Si2N2O (Cmc21), Al on Si's site next to Al on Si's site, charge 0, C1 symmetry
functional: RPBE at r2SCAN's lattice
d(Al–O) at the defect: 1.712 Å